DFT results

formula & symmetry & theory & result \\
\hline
Fr₂Ga₂As₂O & C2/m & r2SCAN+rVV10 & hole effective mass along the b axis 1.6 m_e; effective mass of holes at 3° to the bc-plane normal 1.9 m_e; m_h at 3° to [001] 3.0 m_e \\
K₃Np₂TiS₆ & C2/m & DFT (r2SCAN) & hole effective mass along the b axis 1.0 m_e; effective hole mass parallel to a 1.3 m_e; effective hole mass along the ab-plane normal 12 m_e \\